{"compound": "amorphous In-Ga-Zn oxide (In:Ga:Zn = 2:3:1)", "system": "O atom (bonded to 1 In and 2 Ga; to 2 In and 2 Ga without the defect; 3.28 Å from the defect) at an O vacancy (charge 0; the missing O was bonded to 1 In, 1 Ga and 2 Zn; nearest metals Ga at 1.3 Å, Zn at 1.8 Å, Zn at 1.9 Å, In at 2.4 Å and In at 3.3 Å)", "method": "LAK on r2SCAN geometries", "remark": "such values missed their lab check; a learned potential made the glass; the sign means little, as η is near 1", "quadrupole coupling C_Q of ¹⁷O [MHz]": 3.25}
{"compound": "InGaZnO4", "space_group": "P2/m", "system": "Al on Zn's site next to a vacancy of In, with its cations ordered, on the In site with 6 O neighbours at a mean 2.19 Å, net spin 1 μB at charge +1 and 2 μB at charge 0, in a metastable form at charge +1", "method": "hybrid DFT (HSE06)", "remark": "the same atoms are lower as another defect; may be a broken-symmetry spin state; one charge is never the lowest (negative U); the spin is unsure; the carrier's state changes on the way, so the curve is extrapolated; the carrier changes its orbital on the way; from an extrapolated curve; such barriers missed their lab check, and real ones can be far lower", "classical capture barrier from the configuration-coordinate curves (electron capture at charge +1) [eV]": 0.28, "Marcus capture barrier (electron capture at charge +1) [eV]": 0.37}
{"compound": "(101)-oriented alpha-cristobalite SiO2 with 4.9 Q3 Si-OH surface sites per nm²", "system": "band of the Si-O stretch of OH bonded to Si (mixed with the bend of OH bonded to Si; the lower in wavenumber of 2 such; one mode per cell) at the reacting site after the step O-HfCl2(OH)* + H2O → O-HfCl(OH)2* + HCl (earlier: HfCl4 binds at O-H and loses Cl as HCl, then H2O replaces the grafted group's Cl with OH, releasing HCl), 1.6 nm² surface cell", "method": "rev-vdW-DF2", "remark": "such values missed their lab check in r2SCAN+rVV10; the product may have lower forms", "harmonic wavenumber [cm-1]": 912}
{"compound": "In-Ga-O in the amorphous phase (In:Ga at. ratio 2:1)", "system": "In atom (bonded to 4 O at 2.03 to 2.13 Å), melt-quench model no. 7, without defects", "method": "LAK on r2SCAN geometries", "remark": "such values missed their lab check, which had only other elements; a learned potential made the glass", "quadrupole coupling C_Q of ¹¹⁵In [MHz]": -163}
{"compound": "α-quartz GeO2", "system": "Sn interstitial, ground-state configuration along the migration path", "method": "DFT (PBEsol)", "remark": "depends on the cell's size; a rival form or path lies close; not checked against measurements", "relaxation volume (charge +4, Fermi level at the valence band top) [Å³]": -17.9, "relaxation volume (charge +4, Fermi level at the conduction band bottom) [Å³]": 2.1}
{"compound": "alpha-Al2O3", "space_group": "No. 167", "system": "substitutional C on the Al site paired with substitutional Cl on the O site, charge +1, C1 symmetry, atom: the defect's C, with 3 O as neighbours", "method": "DFT (r2SCAN)", "on-site force constant (stiffest axis, with all other atoms held) [eV/Å²]": 44.3, "on-site force constant (middle axis, with all other atoms held) [eV/Å²]": 32.8, "on-site force constant (softest axis, with all other atoms held) [eV/Å²]": 23.9}
{"compound": "amorphous In-Zn oxide (In:Zn = 1:3)", "system": "O atom (bonded to 3 In; 3.78 Å from the defect) at an O vacancy (charge +2; the missing O was bonded to 3 In and 1 Zn; nearest metals In at 2.0 Å, Zn at 2.3 Å, In at 2.4 Å, In at 2.7 Å and In at 3.5 Å)", "method": "LAK on r2SCAN geometries", "remark": "such values missed their lab check; a learned potential made the glass; includes a lasting rearrangement of the glass; the sign means little, as η is near 1", "quadrupole coupling C_Q of ¹⁷O [MHz]": 3.03}
{"compound": "In-Zn-O in the amorphous phase (In:Zn at. ratio 2:1)", "system": "In atom (bonded to 5 O at 2.09 to 2.25 Å), melt-quench model no. 8, without defects", "method": "r2SCAN with semicore states", "remark": "such values missed their lab check, which had only other elements; a learned potential made the glass; the sign means little, as η is near 1", "quadrupole coupling C_Q of ¹¹⁵In [MHz]": 237}
{"compound": "La2O3(0001) (hexagonal, hydroxylated, 10.0 OH/nm²)", "system": "adsorbed product of the step O-Zr(NMe2)3* + H2O → O-Zr(NMe2)2(OH)* + HNMe2 (earlier: Zr(NMe2)4 binds at O-H and loses NMe2 as HNMe2), areal coverage of 0.83 per square nanometer", "method": "r2SCAN on r2SCAN+rVV10 geometries", "remark": "one of several forms of this termination; the surface is metastable, as it has a lower form; the product may have lower forms", "shift of the vacuum level by the adsorbate (relative to the adsorbate-free surface) [eV]": 0.75}
{"compound": "amorphous HfO2 with 6.7 OH per nm²", "system": "band of the rock of CH3 bonded to Si (the 3rd highest in wavenumber of 3 such; one mode per cell) at the reacting site after the step O-H* + SiMe3(NMe2) → O-SiMe3* + HNMe2, 1.2 nm² cell", "method": "DFT (PBEsol)", "remark": "not checked against measurements; one small patch, and a learned potential made the glass; the product may have lower forms; rough, from few k-points", "infrared intensity (per cell, summed over both in-plane directions) [km/mol]": 1.7}
{"compound": "nitrided SiO2/4H-SiC (polar faces)", "system": "N atom (bonded to 4 Si at 1.80 to 1.92 Å; 4.2 Å from the defect's centre; 1.0 Å into the amorphous SiO2 from the interface at the Si face (0001) of 4H-SiC) at an O vacancy (charge +2; 3.9 Å into the amorphous SiO2 from the interface at the Si face (0001) of 4H-SiC) in a stack", "method": "hybrid DFT (HSE06)", "remark": "one small model of the interface", "intrinsic-atomic-orbital (IAO) charge of N (ground state) [e]": -1.06}
{"compound": "gas-phase oxidative addition of H2S to Ni(CO)3 to form NiH(SH)(CO)3", "method": "transition-state theory with Eckart tunneling on ωB97M-V//ωB97X-D3(BJ)", "remark": "this method missed its lab check on rates; may be far slower at low pressure", "log10 of the rate constant in cm³ molecule⁻¹ s⁻¹ (100 °C, high-pressure limit)": -26.9, "log10 of the rate constant in cm³ molecule⁻¹ s⁻¹ (200 °C, high-pressure limit)": -24.0, "log10 of the rate constant in cm³ molecule⁻¹ s⁻¹ (300 °C, high-pressure limit)": -22.0, "log10 of the rate constant in cm³ molecule⁻¹ s⁻¹ (400 °C, high-pressure limit)": -20.6}
{"compound": "Au atom occupying an Zr site in amorphous ZrB2", "system": "avg. over sites", "method": "DFT (r2SCAN)", "remark": "a learned potential made the glass", "Bader charge of Au [e]": -0.59, "Bader volume of Au [Å³]": 20.0, "magnetic moment of Au [μB]": 0, "distance from Au to its nearest atom [Å]": 2.27}
{"compound": "phosphorus on the indium site near the Al2O3/InP(001) interface (In-terminated InP)", "system": "at 0.9 Å into InP off interface 1, the cation-terminated InP (001) upper face bordering Al2O3, with bonds to 2 O and 2 P", "method": "hybrid DFT (HSE06)", "remark": "one site in one model", "net spin moment (charge state 0) [μB]": 0.00, "length of the P atom's shortest bond, to O (charge state 0) [Å]": 1.517, "intrinsic atomic orbital (IAO) charge of the P atom (charge state 0) [e]": 1.48}
{"compound": "In_Si defect near the interface between amorphous SiO2 and the amorphous InGaZnO4 beneath it", "system": "4-coordinated site (all O) in amorphous SiO2, 0.3 Å away from interface 2", "method": "hybrid DFT (HSE06)", "remark": "one site in one model", "net spin moment (charge state +1) [μB]": 0.00, "length of the In atom's shortest bond, to O (charge state +1) [Å]": 1.935, "intrinsic atomic orbital (IAO) charge of the In atom (charge state +1) [e]": 1.31}
{"compound": "(100) ScF3 at the fivefold site", "system": "ligand transfer F* + TiCl4 → Cl* + TiFCl3, which hands Cl to a top Sc atom (originally bonded to 5 F; already with 1 Cl in place of as many F), 1.62 nm² supercell", "method": "ωB97M-V//r2SCAN+rVV10", "remark": "r2SCAN+rVV10 missed its lab check on barriers; a higher saddle may lie on the way; a lower path may exist; other bonds change too; the products lie above the transition state; the saddle covers only part of the step", "activation barrier (from the adsorbed state) [eV]": 0.11, "transition-state energy (relative to the separated reactants) [eV]": -1.15, "overall barrier (largest rise from any state to a later one, desorption included) [eV]": 1.61}
{"compound": "GaP", "space_group": "F-43m", "system": "recoiling Ga atom, bonded to 4 P, 144-atom cell at 0 K, kicked along [0.27 -0.77 1], 48° from pointing at a bonded neighbour, on a line that passes 0.9 Å from the Ga atom 3.8 Å ahead", "method": "r2SCAN molecular dynamics", "remark": "not checked against measurements", "threshold displacement energy (for any lasting damage) [eV]": 12.5, "threshold displacement energy (for a Frenkel pair, not necessarily of the struck atom) [eV]": 12.5}
{"compound": "Ga_Al defect near the interface between amorphous Al2O3 and the amorphous InGa3Zn2O8 beneath it", "system": "1.8 Å into the amorphous Al2O3 from interface 1, at a site bonded to 4 O, Fermi level at the VBM of amorphous InGa3Zn2O8, against α-Ga and fcc Al", "method": "HISS", "remark": "one site in one model; a hybrid's energy for a metal is a doubtful reference; not checked against measurements", "formation energy (charge 0) [eV]": 2.91}
{"compound": "sinoite (Si2N2O)", "system": "substitutional Ni on the Si site, charge 0, spin 2, about C1 symmetry, nucleus: Ni with 1 O at 1.77 Å and 3 N at 1.84 to 1.90 Å, part of the defect and with the most spin", "method": "r2SCAN on HSE06 geometries", "net spin on the atom (in its Voronoi cell) [electrons]": 1.965}
{"compound": "h-BN", "system": "B on the N site paired with substitutional Si on the B site, at the measured lattice, charge 0, spin 1/2, about Cs symmetry, nucleus: B with 2 N at 1.45 to 1.46 Å and 1 B at 1.61 Å, 1.61 Å from the atom with the most spin, mean of 2 alike", "method": "r2SCAN on HSE06 geometries", "remark": "in a test radical the isotropic part was over 25% off the all-electron value", "isotropic ¹¹B hyperfine coupling a [MHz]": -22.4, "axial ¹¹B hyperfine coupling b (A∥ = a + 2b) [MHz]": 3.25}
{"compound": "surface reaction Zr(C2H5)Cl3* → ZrCl3* + C2H5* over Al-terminated D0_23-ZrAl3(110)", "method": "harmonic transition-state theory on optB88-vdW//rev-vdW-DF2", "remark": "the same calculation in rev-vdW-DF2 missed its lab check on barriers", "log10 of the forward rate constant in s⁻¹ (200 °C)": 7.6, "log10 of the forward rate constant in s⁻¹ (300 °C)": 8.8, "log10 of the forward rate constant in s⁻¹ (400 °C)": 9.6, "log10 of the backward rate constant in s⁻¹ (300 °C, per site at unit coverages)": 10.9}
{"compound": "amorphous Ta2O5 surface bearing 4.7 OH groups per nm²", "system": "reaction O-H* + O-Zr(C5H5)(NMe2)2* → (O)2Zr(C5H5)(NMe2)* + HNMe2 (later ligand exchange; following O-H* + ZrCp(NMe2)3 → O-Zr(C5H5)(NMe2)2* + HNMe2; the grafted Zr is bonded to one O of the surface; one surface proton has also moved), 1.27 nm² supercell", "method": "rev-vdW-DF2//r2SCAN+rVV10", "remark": "not checked against measurements; one patch of a glass that a learned potential made; the starting surface has a lower form", "reaction energy (to the separated products) [eV]": -0.03, "reaction energy (to the separated products, at the best site found) [eV]": -0.40, "reaction energy (to the adsorbed products, before desorption) [eV]": -0.80, "desorption energy of the gaseous product [eV]": 0.77}
{"compound": "uncovered (100) face of copper", "system": "O atom (bonded to C; one of 4 alike) of intact adsorbed Mo(CO)6, areal coverage of 0.99 per square nanometer", "method": "r2SCAN on r2SCAN+rVV10 geometries", "remark": "at best metastable, as a reacted form is lower", "Bader charge of O (ground state) [e]": -1.16, "Bader charge of O (with the core hole, counting its charge) [e]": -0.74, "adsorbate's gain of Bader electrons with the core hole (which overstates the charge transfer)": 0.90}
{"compound": "Nb adatom on free-standing 1H-MoSe2 monolayer with a MoSe_6 vacancy, one Mo removed with all six nearest Se", "method": "rev-vdW-DF2 on r2SCAN+rVV10 geometries", "remark": "not checked against measurements; the empty opening is metastable; leaving the opening costs more", "barrier to pass through the sheet from where it lands [eV]": 0.62}